DFT results

[PBEsol] Zr2Hf2Te3S2Se3, free-standing 2D crystal: enthalpy of mixing from the two-dimensional end members Hf2Zr2S5Se3 and Hf2Zr2Te5Se3 of the same structure type = -4.516 meV per atom